Within r2SCAN meta-GGA, tetragonal CaRuIrGa2 (P4/nmm) is found to have a Ru 4d orbital occupancy per atom of 7.4, a Ru 4d-band center vs. E_F (occupied states) of -2.11 eV, an Ir 5d orbital occupancy per atom of 8.3, an Ir 5d-band center vs. E_F (occupied states) of -2.53 eV, a Ga 4s orbital occupancy per atom of 1.2 and a Ga 4s-band center vs. E_F (occupied states) of -6.87 eV. Within r2SCAN meta-GGA, orthorhombic V6IrGa (Amm2) is found to have a colour parameter L* of 81, a CIE a* of 4, a CIELAB yellow-blue coordinate b* of 3 and a chroma in the CIE L*a*b* colour space of 5.